Computed values

compound; symmetry; case; functional; electron work function [eV]
Ta9Ir8AuGa2Ge7; Imm2; (110) surface plane; r2SCAN; 4.23